Calculated properties

Task: estimate the r2SCAN result for the (101) surface of CrB-type YGe [Cmcm].
Answer: γ_surf 1.03 J/m2

Q: What does r2SCAN give for monoclinic CsRbZrTe₃(100) surface [P2₁/c]?
A: The γ_surf is 0.17 J/m2.

Q: What does PBEsol give for the (20-21) surface of Li2Ag [P6/mmm]?
A: The γ_surf is 0.68 J/m2.

Q: What does r2SCAN give for hexagonal Na₂Ba₂O(0001) surface [P6₃/mmc]?
A: The γ_surf is 0.26 J/m2.

Q: What does r2SCAN give for the (131) surface of PtZn4 [Cmcm]?
A: The γ_surf is 1.07 J/m2.

Q: What does PBEsol give for cubic Ca₃GeCl₃(310) surface [Pm3̄m]?
A: The γ_surf is 0.46 J/m2.

Task: estimate the r²SCAN+rVV10 result for the (0001) surface of Pt3InAs [P-6m2] (remark: perhaps lowered by a distortion).
Answer: γ_surf 0.84 J/m2

Task: estimate the PBEsol result for tetragonal TiNbRu₄Ga₂(113) surface [P4/mmm].
Answer: γ_surf 2.69 J/m2

Task: estimate the r²SCAN+rVV10 result for the (110) surface of Cu3Au2 [I4/mmm].
Answer: γ_surf 1.51 J/m2
Experimentally, Cu0.6Au0.4 (alloy) has a mean surface energy of 0.93 J/m² (1123 K).

Task: estimate the r²SCAN+rVV10 result for the (104) surface of ZnSb2 [I-42d].
Answer: γ_surf 0.50 J/m2

Q: What does r2SCAN give for the (100) surface of rock-salt YN [Fm-3m]?
A: The γ_surf is 1.13 J/m2.

Task: estimate the r²SCAN+rVV10 result for rhombohedral Ag₂Te₃(101̄4) surface [R3̄m] (remark: perhaps lowered by a distortion).
Answer: γ_surf 0.50 J/m2

Q: What does r2SCAN give for tetragonal Y₂Be₂SiO₇(201) surface [P4̄2₁m]?
A: The γ_surf is 1.46 J/m2.

Task: estimate the r²SCAN+rVV10 result for the (210) surface of Sc2TcNi [Fm-3m] (no spin).
Answer: γ_surf 2.02 J/m2

Q: What does r²SCAN+rVV10 give for super-Cmcm InSb(001) surface?
A: The γ_surf is 0.46 J/m2.

Task: estimate the r²SCAN+rVV10 result for tetragonal HgBe₄Te₅(101) surface [I4̄m2].
Answer: γ_surf 0.52 J/m2

Q: What does PBEsol give for monoclinic Nb₅TcNi₂B₆(201̄) surface [Cm] (no spin)?
A: The γ_surf is 3.53 J/m2.

Q: What does r²SCAN+rVV10 give for monoclinic LaY₂C₄(001) surface [C2/m]?
A: The γ_surf is 1.03 J/m2.

Q: What does r2SCAN give for the (100) surface of Ho2Al [Pnma]?
A: The γ_surf is 1.27 J/m2.

Task: estimate the r²SCAN+U result for orthorhombic SrSmFeO₄(113) surface [Aem2].
Answer: γ_surf 1.26 J/m2

Task: estimate the r2SCAN result for hexagonal ordered W₀.₅Mo₀.₅B₄(202̄1) surface [P6̄m2].
Answer: γ_surf 2.98 J/m2

Task: estimate the r2SCAN result for the (10-17) surface of LiBiS2 [R-3m].
Answer: γ_surf 0.32 J/m2

Q: What does r2SCAN give for orthorhombic ThSb₂O₇(011) surface [Imma]?
A: The γ_surf is 1.45 J/m2.

Q: What does r2SCAN give for hexagonal Pd₃Pb₂Sb(112̄0) surface [P6₃/mmc]?
A: The γ_surf is 0.84 J/m2.

Q: What does r²SCAN+rVV10 give for hexagonal BaW₆Te₆(101̄0) surface [P6̄]?
A: The γ_surf is 0.36 J/m2.

Q: What does r²SCAN+rVV10 give for orthorhombic NaSbO₂(010) surface [Pca2₁]?
A: The γ_surf is 0.13 J/m2.

Q: What does r²SCAN+rVV10 give for the (101) surface of SrCaIn4Sb2As2 [P21/m]?
A: The γ_surf is 0.73 J/m2.

Q: What does r2SCAN give for monoclinic AgO(110) surface [P2/c]?
A: The γ_surf is 0.57 J/m2.

Task: estimate the r2SCAN result for the (001) surface of Y2Bi4O8Te [P4/mmm].
Answer: γ_surf 0.31 J/m2

Task: estimate the r²SCAN+rVV10 result for orthorhombic HfGeSe₃(102) surface [Pnma].
Answer: γ_surf 0.22 J/m2

Q: What does r²SCAN+rVV10 give for the (110) surface of spinel CdIn2Se4 [Fd-3m] (remark: may be polar)?
A: The γ_surf is 0.55 J/m2.

Q: What does r2SCAN give for cubic Ba₃Bi₄O₁₂(411) surface [Im3̄m]?
A: The γ_surf is 0.84 J/m2.